crystal	symmetry	system	functional	remark	result
orthorhombic Zr2Co2Al(100) slab	Immm, No. 71	film 6.0 angstroms in thickness	HSE12s	-	calculated bandgap 0.00 eV
Sc3RhNi2Sn3	-	(10-10) slab, thickness t ≈ 13 Å (ordered-cell indices), Y substitution at the outermost Sc sites	HSE06 hybrid DFT	-	work function Φ 3.31 eV
tetragonal GaMgBi2	P4/mmm, No. 123	-	DFT (PBEsol)	doubtful: the cell and its end members may not have kept one structure	GaBi3–GaMg3 mixing energy (Pm-3m endmembers as reference) -57.02 meV/atom
SrCaGe	P4/nmm	(100) surface, 7.3 Å film	DFT (PBEsol)	-	work function Φ 2.93 eV
Ca5Au2	C2/c	(001) surface, 7.6 Å film	TASK	-	work function Φ 2.35 eV
Sr2PbO4-type Cd2SnO4	-	Cu atom occupying a Sn lattice site, site fraction 1/4	HSE06 hybrid DFT	-	calculated max. energy gap near E_F 1.423 eV; calculated electronic gap between occupied and empty levels 1.423 eV; net μ_spin per cell 1 μ_B; largest atomic spin magnetic moment 0.498 μ_B
monoclinic SnGe3Si	Cm, No. 8	As atom occupying a Ge lattice site (site 4 of 6), site fraction 1/18	r2SCAN meta-GGA	-	lattice constant a 13.61 angstrom; cell length b 4.138 angstrom; lattice parameter c 10.07 angstrom; average distance from the dopant site to its 4 nearest neighbors 2.531 angstrom; relative variation of the volume per atom 1.047 %
rhombohedral ZrTiV2N4	R-3m, No. 166	-	PBEsol+DMFT	-	maximum dynamically screened moment of a d shell in the paramagnetic state 0.905 μ_B; largest equal-time local magnetic moment of any d shell 1.968 μ_B
trigonal PdAuNiSn2(11-20) slab	P3m1, No. 156	film 6.5 angstroms in thickness	r2SCAN meta-GGA	doubtful	density of electronic states g(E) within roughly 0.2 eV on either side of the Fermi level 0.443 states/eV per atom
trigonal TlGeVCl6	P312, No. 149	-	r2SCAN meta-GGA	-	stiffness matrix element C44 -1543 GPa; largest atomic spin magnetic moment 2.076 μ_B
Mg3Ge2	P43212	Si substituting for Ge, 1 in 16	DFT (PBEsol)	-	lattice constant a 5.317 angstrom; lattice parameter c 13.83 angstrom; average distance from the dopant site to its 10 nearest neighbors 2.894 angstrom; relative variation of the volume per atom -0.314 %
Ca2Ru2O7	I41/amd	Se substituting for Ru, 1 in 8	DFT (PBEsol)	-	density of electronic states g(E) within roughly 0.4 eV on either side of the Fermi level 0.589 states/eV per atom